Calculated properties

HSE06 predicts that a Cl-for-O substitution neighboring a Mg-for-Al substitution in alpha-alumina (No. 167) (charge +1, spin 1/2, about C1 symmetry, nucleus: O with 3 Al at 1.86 to 2.02 Å, with the most spin) (remark: this charge is never the stable one) has a smallest-magnitude principal value of the ¹⁷O hyperfine tensor of 54.1 MHz, an oxygen-17 hyperfine interaction tensor eigenvalue with the middle absolute value of 54.5 MHz, a ¹⁷O HFC principal value Aii (greatest in magnitude) of -263 MHz and a core-polarisation term of the isotropic ¹⁷O HFCC of 89.2 MHz.